Relaxed structures from a DFT study of Mn substituting for Al at the coincidence interface of RuAl(110) with O-terminated α-quartz SiO2(0001)

They can include metastable forms and reference structures, such as a clean host or a free molecule. Learned potentials proposed many of the starting structures, and made any amorphous part.

A slab (Al65MnO72Ru66Si30, net moment 4.1 μB), relaxed in r2SCAN with the first 38 atoms held:
234
Lattice="0 8.4365 0 -14.9137 0 0 0 0 36.77" pbc="T T F"
Si -7.204 1.386 15.148
Si -12.244 1.448 15.185
Si -4.684 5.603 15.159
Si -9.737 5.685 15.162
Si -14.626 5.866 15.25
Si -2.287 1.564 15.309
O -5.94 1.934 15.997
O -3.353 5.96 16.013
O -13.342 0.714 16.137
O -10.944 1.733 16.104
O -10.786 4.905 16.141
O -5.75 5.009 16.231
O -13.321 6.007 16.181
O -8.534 6.11 16.173
O -8.107 0.61 16.287
O -1.005 1.626 16.315
O -3.445 1.168 16.419
O -0.766 5.387 16.441
Al -2.356 5.418 17.439
Al -5.171 1.172 17.478
Al -14.395 1.254 17.497
Ru -10.044 3.383 17.598
Ru -6.549 3.363 17.613
Al -11.093 0.989 17.743
Al -8.234 5.227 17.739
Al -11.251 5.661 17.727
Ru -9.485 7.542 17.656
Ru -12.856 7.611 17.681
Ru -3.693 7.573 17.708
Al -8.305 1.555 17.815
Ru -0.801 3.388 17.809
Al -14.129 5.356 17.78
Ru -6.838 7.683 17.772
Al -2.236 1.227 17.909
Ru -3.743 3.349 17.896
Al -5.337 5.646 17.859
Ru -0.823 7.485 17.901
Ru -12.723 3.238 17.984
O -13.851 2.838 6.516
O -3.94 2.79 6.52
O -1.363 6.989 6.505
O -8.907 2.719 6.586
O -11.407 6.955 6.597
O -6.419 6.984 6.592
O -14.807 1.983 7.496
O -4.861 2.014 7.595
O -12.311 6.102 7.625
O -2.321 6.217 7.551
O -9.784 1.904 7.669
O -7.321 6.194 7.673
Si -13.894 3.189 8.094
Si -8.885 3.176 8.137
Si -3.903 3.24 8.072
Si -6.386 7.44 8.143
Si -1.371 7.437 8.057
Si -11.424 7.354 8.165
O -2.024 0.366 8.549
O -9.602 4.503 8.648
O -4.53 4.609 8.582
O -12.162 0.229 8.693
O -7.047 0.357 8.651
O -14.597 4.506 8.655
O -2.671 2.877 9.045
O -12.681 2.799 9.082
O -7.62 2.885 9.101
O -10.179 7.028 9.141
O -5.139 7.108 9.112
O -0.158 7.074 9.058
Si -2.125 1.498 9.686
Si -14.579 5.692 9.74
Si -4.608 5.717 9.746
Si -12.165 1.428 9.768
Si -7.102 1.506 9.776
Si -9.632 5.644 9.783
O -10.678 1.659 10.346
O -13.098 5.897 10.349
O -0.686 1.807 10.356
O -8.163 5.87 10.413
O -3.164 5.987 10.425
O -5.651 1.749 10.45
O -3.145 0.978 10.831
O -8.156 1.052 10.916
O -5.642 5.191 10.874
O -13.168 1.052 10.992
O -10.643 5.183 10.966
O -0.664 5.326 10.961
Si -4.581 1.187 11.531
Si -9.639 1.252 11.516
Si -7.1 5.387 11.538
Si -14.644 1.339 11.578
Si -12.116 5.462 11.561
Si -2.138 5.508 11.582
O -5.073 8.215 12.143
O -0.334 0.001 12.245
O -7.546 3.987 12.212
O -2.606 4.081 12.176
O -10.071 8.3 12.213
O -12.646 4.135 12.306
O -9.653 2.457 12.591
O -12.093 6.668 12.632
O -4.419 2.253 12.74
O -14.619 2.487 12.718
O -7.029 6.534 12.672
O -2.111 6.603 12.781
Si -8.616 3.459 13.312
Si -3.534 3.455 13.337
Si -6.039 7.633 13.307
Si -11.106 7.739 13.321
Si -13.642 3.555 13.438
Si -1.216 7.783 13.425
O -6.902 0.408 13.913
O -11.974 0.524 13.894
O -4.506 4.581 13.928
O -9.375 4.741 13.912
O -14.522 4.74 14.098
O -2.16 0.431 14.164
O -7.92 2.687 14.529
O -5.181 6.995 14.503
O -10.321 7.054 14.541
O -12.827 2.853 14.633
O -2.597 2.951 14.567
O -0.221 7.22 14.565
Ru -12.732 1.353 19.647
Ru -6.72 1.247 19.701
Ru -3.725 5.441 19.714
Ru -9.725 5.491 19.737
Ru -0.83 5.541 19.743
Ru -0.734 1.232 19.795
Ru -9.741 1.258 19.776
Ru -3.823 1.291 19.783
Al -8.245 3.375 19.76
Al -5.327 3.4 19.849
Ru -12.699 5.439 19.759
Ru -6.782 5.497 19.776
Al -11.221 7.582 19.752
Al -5.239 7.583 19.804
Al -14.319 3.421 19.931
Al -11.103 3.401 19.913
Al -2.229 3.351 19.896
Al -14.138 7.592 19.856
Al -8.259 7.597 19.858
Al -2.347 7.636 19.881
Al -8.215 1.247 21.872
Al -14.182 1.264 21.911
Al -11.238 1.277 21.889
Al -5.291 1.275 21.911
Al -2.285 1.256 21.896
Ru -12.71 3.379 21.925
Ru -9.694 3.364 21.942
Ru -6.78 3.381 21.897
Ru -3.779 3.368 21.92
Al -14.215 5.489 21.891
Al -11.204 5.476 21.898
Al -8.258 5.503 21.9
Al -5.247 5.474 21.875
Al -2.293 5.49 21.915
Ru -12.691 7.59 21.895
Ru -9.747 7.601 21.907
Ru -6.74 7.586 21.924
Ru -3.792 7.594 21.927
Ru -0.781 7.592 21.915
Ru -0.797 3.372 21.974
Ru -12.716 1.243 24.024
Ru -9.724 1.278 24.014
Ru -6.761 1.262 24.021
Ru -3.774 1.272 24.016
Ru -0.786 1.27 24.013
Al -14.161 3.372 24.04
Al -11.239 3.373 24.026
Al -8.213 3.376 24.047
Al -5.294 3.371 24.005
Al -2.299 3.374 24.041
Ru -12.721 5.501 24.017
Ru -9.727 5.467 24.028
Ru -6.747 5.486 24.009
Ru -3.782 5.478 24.02
Ru -0.783 5.477 24.015
Al -14.22 7.591 24.017
Al -11.21 7.591 24.021
Al -8.265 7.589 24.031
Al -5.259 7.595 24.048
Al -2.272 7.59 24.023
Al -11.223 1.268 26.04
Al -11.234 5.479 26.041
Al -8.232 1.236 26.094
Al -14.225 1.289 26.09
Al -5.266 1.261 26.114
Al -2.272 1.252 26.1
Ru -3.793 3.374 26.132
Ru -0.781 3.374 26.136
Al -14.221 5.457 26.09
Al -8.222 5.511 26.09
Al -5.27 5.487 26.116
Al -2.272 5.496 26.1
Ru -6.759 7.593 26.147
Ru -3.741 7.592 26.139
Ru -9.683 3.376 26.236
Ru -6.803 3.373 26.204
Ru -12.77 7.593 26.235
Ru -9.827 7.589 26.242
Ru -0.727 7.591 26.193
Ru -12.638 3.372 26.256
Ru -9.782 1.192 28.142
Ru -12.685 1.337 28.144
Mn -2.296 3.374 28.099
Ru -12.686 5.409 28.146
Ru -9.781 5.554 28.138
Ru -0.802 1.235 28.246
Al -5.241 3.374 28.191
Ru -0.802 5.511 28.246
Al -8.147 7.592 28.233
Al -5.25 7.592 28.161
Al -2.248 7.592 28.245
Ru -6.755 1.289 28.267
Ru -3.742 1.253 28.271
Al -14.352 3.373 28.266
Ru -6.754 5.459 28.268
Ru -3.742 5.494 28.271
Ru -8.388 3.373 28.442
Ru -14.078 7.591 28.437
Ru -10.965 3.374 28.483
Ru -11.491 7.591 28.469
Al -14.155 1.229 30.149
Al -5.228 1.257 30.129
Al -5.227 5.487 30.129
Al -8.343 1.36 30.163
Al -2.237 1.95 30.164
Ru -12.741 3.373 30.219
Al -2.237 4.796 30.163
Al -8.345 5.387 30.162
Al -14.157 5.514 30.15
Ru -9.691 7.591 30.211
Al -11.236 1.247 30.27
Al -11.235 5.498 30.27

A slab (Al65MnO72Ru66Si30, net moment 4.3 μB), relaxed in r2SCAN with the first 38 atoms held:
234
Lattice="0 8.4365 0 -14.9137 0 0 0 0 36.77" pbc="T T F"
Si -7.204 1.386 15.148
Si -12.244 1.448 15.185
Si -4.684 5.603 15.159
Si -9.737 5.685 15.162
Si -14.626 5.866 15.25
Si -2.287 1.564 15.309
O -5.94 1.934 15.997
O -3.353 5.96 16.013
O -13.342 0.714 16.137
O -10.944 1.733 16.104
O -10.786 4.905 16.141
O -5.75 5.009 16.231
O -13.321 6.007 16.181
O -8.534 6.11 16.173
O -8.107 0.61 16.287
O -1.005 1.626 16.315
O -3.445 1.168 16.419
O -0.766 5.387 16.441
Al -2.356 5.418 17.439
Al -5.171 1.172 17.478
Al -14.395 1.254 17.497
Ru -10.044 3.383 17.598
Ru -6.549 3.363 17.613
Al -11.093 0.989 17.743
Al -8.234 5.227 17.739
Al -11.251 5.661 17.727
Ru -9.485 7.542 17.656
Ru -12.856 7.611 17.681
Ru -3.693 7.573 17.708
Al -8.305 1.555 17.815
Ru -0.801 3.388 17.809
Al -14.129 5.356 17.78
Ru -6.838 7.683 17.772
Al -2.236 1.227 17.909
Ru -3.743 3.349 17.896
Al -5.337 5.646 17.859
Ru -0.823 7.485 17.901
Ru -12.723 3.238 17.984
O -13.851 2.837 6.517
O -3.941 2.789 6.521
O -1.364 6.99 6.505
O -8.908 2.72 6.586
O -11.408 6.956 6.597
O -6.42 6.984 6.592
O -14.808 1.983 7.497
O -4.862 2.013 7.596
O -12.312 6.102 7.625
O -2.321 6.217 7.552
O -9.785 1.904 7.669
O -7.322 6.194 7.673
Si -13.894 3.189 8.094
Si -8.886 3.176 8.138
Si -3.904 3.239 8.073
Si -6.387 7.439 8.143
Si -1.371 7.437 8.058
Si -11.425 7.354 8.166
O -2.025 0.366 8.55
O -9.603 4.503 8.649
O -4.53 4.609 8.583
O -12.162 0.229 8.694
O -7.048 0.356 8.652
O -14.597 4.506 8.655
O -2.671 2.876 9.046
O -12.682 2.799 9.083
O -7.621 2.885 9.101
O -10.179 7.028 9.141
O -5.14 7.108 9.113
O -0.158 7.075 9.058
Si -2.125 1.498 9.687
Si -14.58 5.693 9.74
Si -4.609 5.717 9.747
Si -12.166 1.429 9.769
Si -7.103 1.506 9.777
Si -9.632 5.644 9.784
O -10.678 1.66 10.346
O -13.099 5.897 10.349
O -0.686 1.807 10.356
O -8.163 5.87 10.413
O -3.165 5.988 10.425
O -5.652 1.749 10.45
O -3.145 0.979 10.832
O -8.156 1.052 10.917
O -5.643 5.191 10.875
O -13.168 1.052 10.992
O -10.644 5.183 10.966
O -0.665 5.326 10.96
Si -4.582 1.187 11.531
Si -9.64 1.251 11.516
Si -7.101 5.386 11.538
Si -14.645 1.339 11.579
Si -12.116 5.461 11.561
Si -2.139 5.507 11.582
O -5.074 8.214 12.142
O -0.335 0 12.245
O -7.548 3.987 12.211
O -2.607 4.08 12.176
O -10.073 8.299 12.212
O -12.646 4.135 12.306
O -9.654 2.455 12.592
O -12.094 6.667 12.633
O -4.42 2.252 12.741
O -14.619 2.486 12.719
O -7.03 6.534 12.672
O -2.111 6.602 12.781
Si -8.617 3.459 13.312
Si -3.534 3.455 13.337
Si -6.039 7.632 13.307
Si -11.106 7.738 13.321
Si -13.642 3.555 13.438
Si -1.216 7.782 13.425
O -6.903 0.408 13.913
O -11.974 0.524 13.895
O -4.506 4.581 13.928
O -9.375 4.741 13.912
O -14.522 4.74 14.098
O -2.161 0.431 14.164
O -7.919 2.688 14.529
O -5.181 6.995 14.503
O -10.32 7.054 14.541
O -12.827 2.853 14.633
O -2.597 2.951 14.567
O -0.221 7.22 14.565
Ru -12.732 1.354 19.649
Ru -6.72 1.249 19.701
Ru -3.725 5.443 19.713
Ru -9.725 5.492 19.737
Ru -0.829 5.542 19.743
Ru -0.732 1.234 19.795
Ru -9.741 1.26 19.776
Ru -3.824 1.292 19.782
Al -8.246 3.376 19.76
Al -5.328 3.402 19.847
Ru -12.699 5.441 19.76
Ru -6.783 5.499 19.776
Al -11.222 7.583 19.755
Al -5.239 7.585 19.802
Al -14.318 3.423 19.931
Al -11.104 3.403 19.914
Al -2.229 3.352 19.894
Al -14.136 7.594 19.855
Al -8.261 7.6 19.858
Al -2.347 7.637 19.881
Al -8.215 1.249 21.874
Al -14.183 1.266 21.914
Al -11.239 1.278 21.891
Al -5.292 1.276 21.91
Al -2.284 1.258 21.894
Ru -12.709 3.381 21.929
Ru -9.696 3.366 21.945
Ru -6.781 3.383 21.896
Ru -3.78 3.369 21.915
Al -14.216 5.491 21.893
Al -11.204 5.478 21.899
Al -8.258 5.504 21.902
Al -5.248 5.477 21.872
Al -2.292 5.492 21.913
Ru -12.693 7.592 21.898
Ru -9.747 7.603 21.909
Ru -6.741 7.588 21.922
Ru -3.792 7.596 21.924
Ru -0.78 7.594 21.914
Ru -0.796 3.374 21.972
Ru -12.717 1.247 24.029
Ru -9.726 1.28 24.015
Ru -6.758 1.266 24.023
Ru -3.774 1.263 24.008
Ru -0.787 1.268 24.012
Al -14.159 3.374 24.039
Al -11.241 3.375 24.036
Al -8.217 3.378 24.049
Al -5.29 3.372 24.001
Al -2.305 3.376 24.027
Ru -12.722 5.501 24.022
Ru -9.729 5.469 24.028
Ru -6.745 5.486 24.011
Ru -3.783 5.489 24.012
Ru -0.784 5.482 24.013
Al -14.22 7.593 24.022
Al -11.214 7.593 24.022
Al -8.261 7.591 24.031
Al -5.259 7.596 24.045
Al -2.265 7.591 24.024
Al -11.227 1.274 26.038
Al -11.237 5.477 26.038
Al -8.232 1.236 26.092
Al -14.229 1.284 26.099
Al -5.255 1.26 26.126
Al -2.278 1.256 26.095
Ru -3.817 3.376 26.09
Ru -0.749 3.376 26.107
Al -14.224 5.465 26.099
Al -8.222 5.514 26.088
Al -5.259 5.49 26.128
Al -2.278 5.493 26.095
Ru -6.749 7.595 26.146
Ru -3.732 7.593 26.132
Ru -9.685 3.377 26.239
Ru -6.804 3.374 26.196
Ru -12.77 7.594 26.244
Ru -9.831 7.591 26.233
Ru -0.733 7.592 26.222
Ru -12.665 3.374 26.314
Al -2.296 3.375 27.981
Ru -9.787 1.197 28.139
Ru -12.679 1.34 28.147
Ru -12.679 5.41 28.148
Ru -9.786 5.553 28.134
Al -5.253 3.375 28.175
Al -8.153 7.594 28.212
Al -5.217 7.594 28.155
Ru -0.805 1.25 28.259
Ru -6.754 1.28 28.264
Ru -3.727 1.269 28.321
Mn -14.338 3.373 28.326
Ru -6.754 5.472 28.264
Ru -3.727 5.48 28.322
Ru -0.803 5.498 28.259
Al -2.269 7.592 28.27
Ru -8.36 3.375 28.44
Ru -14.081 7.594 28.443
Ru -10.925 3.377 28.524
Ru -11.465 7.592 28.46
Al -5.255 1.261 30.132
Al -5.257 5.49 30.133
Al -14.162 1.32 30.159
Al -8.353 1.416 30.162
Al -2.201 1.983 30.214
Ru -12.654 3.373 30.23
Al -2.201 4.766 30.212
Al -8.355 5.334 30.159
Al -14.162 5.426 30.159
Ru -9.647 7.593 30.216
Al -11.234 1.193 30.274
Al -11.232 5.555 30.275

A slab (Al65MnO72Ru66Si30, net moment 4.4 μB), relaxed in r2SCAN with the first 38 atoms held:
234
Lattice="0 8.4365 0 -14.9137 0 0 0 0 36.77" pbc="T T F"
Si -7.204 1.386 15.148
Si -12.244 1.448 15.185
Si -4.684 5.603 15.159
Si -9.737 5.685 15.162
Si -14.626 5.866 15.25
Si -2.287 1.564 15.309
O -5.94 1.934 15.997
O -3.353 5.96 16.013
O -13.342 0.714 16.137
O -10.944 1.733 16.104
O -10.786 4.905 16.141
O -5.75 5.009 16.231
O -13.321 6.007 16.181
O -8.534 6.11 16.173
O -8.107 0.61 16.287
O -1.005 1.626 16.315
O -3.445 1.168 16.419
O -0.766 5.387 16.441
Al -2.356 5.418 17.439
Al -5.171 1.172 17.478
Al -14.395 1.254 17.497
Ru -10.044 3.383 17.598
Ru -6.549 3.363 17.613
Al -11.093 0.989 17.743
Al -8.234 5.227 17.739
Al -11.251 5.661 17.727
Ru -9.485 7.542 17.656
Ru -12.856 7.611 17.681
Ru -3.693 7.573 17.708
Al -8.305 1.555 17.815
Ru -0.801 3.388 17.809
Al -14.129 5.356 17.78
Ru -6.838 7.683 17.772
Al -2.236 1.227 17.909
Ru -3.743 3.349 17.896
Al -5.337 5.646 17.859
Ru -0.823 7.485 17.901
Ru -12.723 3.238 17.984
O -13.851 2.837 6.517
O -3.941 2.79 6.521
O -1.364 6.99 6.505
O -8.907 2.72 6.586
O -11.407 6.955 6.597
O -6.419 6.984 6.592
O -14.807 1.983 7.497
O -4.861 2.013 7.596
O -12.311 6.102 7.625
O -2.321 6.217 7.551
O -9.785 1.904 7.669
O -7.321 6.193 7.673
Si -13.894 3.189 8.094
Si -8.885 3.176 8.137
Si -3.904 3.239 8.073
Si -6.386 7.439 8.143
Si -1.371 7.437 8.058
Si -11.424 7.354 8.166
O -2.025 0.365 8.55
O -9.603 4.502 8.648
O -4.53 4.609 8.583
O -12.162 0.229 8.694
O -7.048 0.356 8.652
O -14.597 4.505 8.655
O -2.671 2.876 9.045
O -12.681 2.799 9.083
O -7.62 2.885 9.101
O -10.179 7.028 9.141
O -5.139 7.108 9.113
O -0.158 7.074 9.058
Si -2.125 1.498 9.687
Si -14.579 5.692 9.74
Si -4.608 5.717 9.747
Si -12.166 1.428 9.769
Si -7.103 1.506 9.777
Si -9.632 5.644 9.784
O -10.678 1.66 10.346
O -13.098 5.897 10.349
O -0.685 1.806 10.356
O -8.163 5.87 10.413
O -3.164 5.987 10.425
O -5.651 1.749 10.45
O -3.145 0.979 10.832
O -8.156 1.052 10.917
O -5.642 5.191 10.875
O -13.168 1.052 10.992
O -10.643 5.183 10.966
O -0.664 5.326 10.961
Si -4.582 1.187 11.532
Si -9.639 1.251 11.516
Si -7.1 5.386 11.538
Si -14.644 1.339 11.579
Si -12.116 5.461 11.561
Si -2.138 5.507 11.582
O -5.074 8.214 12.143
O -0.335 0.001 12.245
O -7.547 3.987 12.211
O -2.606 4.08 12.176
O -10.072 8.299 12.212
O -12.646 4.135 12.306
O -9.653 2.456 12.592
O -12.094 6.667 12.632
O -4.42 2.253 12.741
O -14.619 2.487 12.719
O -7.03 6.534 12.672
O -2.111 6.602 12.781
Si -8.617 3.459 13.312
Si -3.534 3.455 13.337
Si -6.039 7.633 13.307
Si -11.106 7.738 13.321
Si -13.642 3.555 13.438
Si -1.216 7.782 13.425
O -6.903 0.408 13.913
O -11.974 0.524 13.894
O -4.506 4.581 13.928
O -9.375 4.741 13.912
O -14.522 4.74 14.098
O -2.161 0.431 14.164
O -7.919 2.687 14.529
O -5.181 6.995 14.503
O -10.321 7.054 14.541
O -12.827 2.853 14.633
O -2.597 2.951 14.567
O -0.221 7.22 14.566
Ru -12.732 1.352 19.648
Ru -6.722 1.247 19.701
Ru -3.725 5.443 19.713
Ru -9.725 5.492 19.737
Ru -0.831 5.542 19.742
Ru -0.733 1.232 19.794
Ru -9.74 1.258 19.776
Ru -3.822 1.29 19.783
Al -8.246 3.376 19.76
Al -5.327 3.4 19.848
Ru -12.699 5.441 19.759
Ru -6.783 5.499 19.776
Al -11.221 7.583 19.755
Al -5.24 7.585 19.804
Al -14.319 3.422 19.929
Al -11.104 3.401 19.914
Al -2.231 3.351 19.892
Al -14.136 7.592 19.857
Al -8.261 7.598 19.86
Al -2.346 7.637 19.88
Al -8.215 1.248 21.873
Al -14.183 1.265 21.914
Al -11.241 1.277 21.889
Al -5.291 1.274 21.909
Al -2.283 1.257 21.894
Ru -12.712 3.379 21.924
Ru -9.695 3.365 21.945
Ru -6.78 3.382 21.897
Ru -3.778 3.368 21.918
Al -14.216 5.489 21.893
Al -11.206 5.476 21.898
Al -8.259 5.503 21.901
Al -5.247 5.476 21.872
Al -2.291 5.491 21.913
Ru -12.691 7.59 21.9
Ru -9.75 7.602 21.916
Ru -6.743 7.587 21.924
Ru -3.791 7.594 21.922
Ru -0.779 7.592 21.914
Ru -0.798 3.373 21.97
Ru -12.717 1.243 24.026
Ru -9.725 1.276 24.016
Ru -6.759 1.258 24.022
Ru -3.773 1.265 24.008
Ru -0.788 1.261 24.012
Al -14.168 3.372 24.035
Al -11.239 3.373 24.02
Al -8.213 3.377 24.043
Al -5.296 3.371 24.002
Al -2.297 3.374 24.034
Ru -12.722 5.502 24.018
Ru -9.729 5.47 24.03
Ru -6.745 5.49 24.009
Ru -3.782 5.485 24.012
Ru -0.785 5.486 24.014
Al -14.216 7.592 24.026
Al -11.211 7.591 24.041
Al -8.267 7.59 24.037
Al -5.253 7.595 24.037
Al -2.273 7.59 24.023
Al -11.219 1.258 26.037
Al -11.23 5.49 26.037
Al -8.238 1.236 26.085
Al -14.231 1.285 26.101
Al -5.252 1.257 26.113
Al -2.278 1.253 26.106
Ru -3.826 3.375 26.089
Ru -0.764 3.375 26.107
Al -14.227 5.462 26.101
Al -8.227 5.511 26.081
Al -5.257 5.491 26.116
Al -2.278 5.495 26.107
Ru -3.744 7.592 26.137
Ru -12.625 3.372 26.241
Ru -9.69 3.376 26.236
Ru -6.815 3.373 26.219
Ru -12.775 7.593 26.245
Ru -6.764 7.594 26.152
Ru -0.742 7.592 26.191
Ru -9.794 7.589 26.31
Al -2.312 3.373 27.984
Ru -9.773 1.188 28.148
Ru -12.669 1.332 28.138
Ru -12.67 5.415 28.14
Ru -9.773 5.559 28.144
Ru -6.764 1.288 28.223
Al -14.321 3.373 28.223
Al -5.228 3.374 28.191
Ru -6.764 5.46 28.224
Al -5.237 7.592 28.162
Al -2.246 7.592 28.246
Ru -3.742 1.265 28.329
Ru -0.812 1.26 28.288
Ru -3.742 5.482 28.33
Ru -0.812 5.486 28.287
Mn -8.118 7.593 28.329
Ru -8.399 3.373 28.432
Ru -14.121 7.591 28.449
Ru -10.993 3.375 28.456
Ru -11.539 7.59 28.526
Al -5.305 1.251 30.124
Al -5.306 5.496 30.124
Al -14.113 1.148 30.151
Al -8.286 1.199 30.17
Al -2.232 1.978 30.222
Ru -12.793 3.372 30.219
Al -2.231 4.765 30.221
Al -8.287 5.548 30.168
Al -14.115 5.596 30.152
Ru -9.799 7.591 30.228
Al -11.217 1.337 30.275
Al -11.216 5.409 30.275

A slab (Al65MnO72Ru66Si30, net moment 5.2 μB), relaxed in r2SCAN with the first 38 atoms held:
234
Lattice="0 8.4365 0 -14.9137 0 0 0 0 36.77" pbc="T T F"
Si -7.204 1.386 15.148
Si -12.244 1.448 15.185
Si -4.684 5.603 15.159
Si -9.737 5.685 15.162
Si -14.626 5.866 15.25
Si -2.287 1.564 15.309
O -5.94 1.934 15.997
O -3.353 5.96 16.013
O -13.342 0.714 16.137
O -10.944 1.733 16.104
O -10.786 4.905 16.141
O -5.75 5.009 16.231
O -13.321 6.007 16.181
O -8.534 6.11 16.173
O -8.107 0.61 16.287
O -1.005 1.626 16.315
O -3.445 1.168 16.419
O -0.766 5.387 16.441
Al -2.356 5.418 17.439
Al -5.171 1.172 17.478
Al -14.395 1.254 17.497
Ru -10.044 3.383 17.598
Ru -6.549 3.363 17.613
Al -11.093 0.989 17.743
Al -8.234 5.227 17.739
Al -11.251 5.661 17.727
Ru -9.485 7.542 17.656
Ru -12.856 7.611 17.681
Ru -3.693 7.573 17.708
Al -8.305 1.555 17.815
Ru -0.801 3.388 17.809
Al -14.129 5.356 17.78
Ru -6.838 7.683 17.772
Al -2.236 1.227 17.909
Ru -3.743 3.349 17.896
Al -5.337 5.646 17.859
Ru -0.823 7.485 17.901
Ru -12.723 3.238 17.984
O -13.851 2.837 6.517
O -3.941 2.789 6.521
O -1.362 6.992 6.504
O -8.908 2.719 6.586
O -11.407 6.956 6.597
O -6.419 6.984 6.592
O -14.808 1.983 7.497
O -2.32 6.219 7.549
O -4.862 2.013 7.597
O -12.311 6.102 7.625
O -9.785 1.904 7.669
O -7.321 6.194 7.673
Si -13.894 3.189 8.094
Si -8.886 3.176 8.137
Si -3.904 3.24 8.073
Si -6.386 7.44 8.143
Si -1.37 7.438 8.057
Si -11.425 7.354 8.165
O -2.025 0.366 8.55
O -9.603 4.503 8.648
O -4.53 4.61 8.582
O -12.162 0.229 8.694
O -7.047 0.357 8.651
O -14.597 4.506 8.655
O -2.671 2.877 9.045
O -12.681 2.799 9.082
O -7.621 2.885 9.101
O -10.179 7.028 9.141
O -5.139 7.108 9.112
O -0.158 7.075 9.058
Si -2.125 1.498 9.686
Si -14.579 5.693 9.74
Si -4.608 5.717 9.746
Si -12.166 1.428 9.769
Si -7.103 1.506 9.776
Si -9.632 5.644 9.784
O -10.679 1.66 10.346
O -13.098 5.897 10.349
O -0.686 1.807 10.356
O -8.163 5.87 10.413
O -3.164 5.987 10.425
O -5.652 1.749 10.451
O -3.145 0.979 10.831
O -8.156 1.051 10.916
O -5.642 5.191 10.874
O -13.168 1.052 10.992
O -10.644 5.183 10.966
O -0.664 5.326 10.96
Si -4.582 1.188 11.531
Si -9.64 1.252 11.516
Si -7.1 5.387 11.538
Si -14.645 1.339 11.579
Si -12.116 5.462 11.561
Si -2.138 5.508 11.582
O -5.074 8.215 12.143
O -0.335 0.001 12.245
O -7.546 3.987 12.211
O -2.606 4.081 12.176
O -10.072 8.299 12.213
O -12.646 4.135 12.306
O -9.653 2.457 12.591
O -12.094 6.668 12.632
O -4.42 2.253 12.74
O -14.619 2.487 12.719
O -7.03 6.534 12.672
O -2.111 6.602 12.781
Si -8.616 3.459 13.312
Si -3.534 3.455 13.337
Si -6.039 7.633 13.307
Si -11.106 7.738 13.32
Si -13.642 3.555 13.438
Si -1.216 7.783 13.425
O -6.903 0.408 13.913
O -11.974 0.524 13.895
O -4.506 4.581 13.928
O -9.375 4.741 13.912
O -14.522 4.74 14.098
O -2.161 0.431 14.164
O -7.92 2.687 14.529
O -5.181 6.995 14.503
O -10.321 7.053 14.541
O -12.827 2.853 14.633
O -2.597 2.951 14.567
O -0.221 7.22 14.566
Ru -12.732 1.354 19.647
Ru -6.72 1.249 19.702
Ru -3.726 5.443 19.714
Ru -9.724 5.492 19.737
Ru -0.831 5.543 19.742
Ru -0.733 1.232 19.794
Ru -9.74 1.259 19.776
Ru -3.824 1.292 19.784
Al -8.245 3.376 19.761
Al -5.327 3.401 19.849
Ru -12.699 5.44 19.759
Ru -6.782 5.498 19.777
Al -11.221 7.583 19.753
Al -5.241 7.585 19.803
Al -14.319 3.422 19.93
Al -11.103 3.402 19.914
Al -2.231 3.352 19.894
Al -14.137 7.594 19.854
Al -8.259 7.599 19.858
Al -2.348 7.637 19.881
Al -8.214 1.249 21.875
Al -14.183 1.266 21.912
Al -11.238 1.277 21.889
Al -5.292 1.276 21.912
Al -2.285 1.258 21.895
Ru -12.71 3.38 21.927
Ru -9.695 3.365 21.944
Ru -6.78 3.383 21.898
Ru -3.779 3.369 21.92
Al -14.217 5.49 21.891
Al -11.204 5.478 21.897
Al -8.257 5.503 21.901
Al -5.248 5.476 21.874
Al -2.293 5.492 21.913
Ru -12.692 7.592 21.894
Ru -9.745 7.602 21.909
Ru -6.741 7.588 21.925
Ru -3.795 7.596 21.924
Ru -0.781 7.593 21.911
Ru -0.798 3.374 21.973
Ru -12.715 1.244 24.023
Ru -9.726 1.281 24.018
Ru -6.76 1.265 24.026
Ru -3.775 1.265 24.012
Ru -0.789 1.265 24.009
Al -14.164 3.373 24.039
Al -11.241 3.374 24.029
Al -8.214 3.377 24.049
Al -5.291 3.371 24.007
Al -2.299 3.375 24.041
Ru -12.722 5.501 24.015
Ru -9.726 5.467 24.027
Ru -6.745 5.486 24.012
Ru -3.784 5.487 24.015
Ru -0.786 5.485 24.01
Al -14.221 7.593 24.015
Al -11.209 7.591 24.018
Al -8.263 7.591 24.035
Al -2.273 7.591 24.02
Al -5.26 7.597 24.05
Al -11.228 1.266 26.049
Al -11.23 5.481 26.034
Al -8.235 1.235 26.097
Al -14.227 1.288 26.088
Al -5.258 1.259 26.128
Al -2.275 1.258 26.1
Ru -3.822 3.374 26.102
Ru -0.757 3.377 26.114
Al -14.227 5.465 26.09
Al -8.224 5.514 26.087
Al -5.26 5.491 26.129
Al -2.279 5.492 26.102
Ru -3.733 7.594 26.138
Ru -9.688 3.376 26.246
Ru -6.811 3.374 26.206
Ru -12.766 7.595 26.223
Ru -9.83 7.592 26.24
Ru -6.753 7.594 26.153
Ru -0.736 7.595 26.196
Ru -12.635 3.37 26.265
Al -2.297 3.364 27.997
Ru -9.786 1.195 28.149
Ru -12.686 5.411 28.126
Ru -9.78 5.556 28.135
Ru -12.715 1.344 28.163
Al -5.256 3.373 28.187
Al -8.153 7.595 28.232
Al -5.221 7.595 28.158
Ru -0.785 1.232 28.273
Ru -6.759 1.285 28.267
Ru -3.727 1.269 28.324
Al -14.339 3.369 28.275
Ru -6.759 5.466 28.261
Ru -3.733 5.478 28.33
Ru -0.81 5.499 28.274
Al -2.254 7.596 28.257
Ru -8.386 3.376 28.447
Ru -14.089 7.595 28.412
Ru -10.967 3.38 28.497
Ru -11.494 7.597 28.463
Al -5.256 1.248 30.134
Al -14.129 5.533 30.135
Al -5.273 5.5 30.136
Al -8.351 1.384 30.168
Al -2.162 1.909 30.22
Ru -12.704 3.409 30.212
Al -2.213 4.79 30.213
Al -8.349 5.386 30.161
Ru -9.678 7.6 30.221
Mn -14.152 1.198 30.274
Al -11.252 1.228 30.275
Al -11.232 5.535 30.266
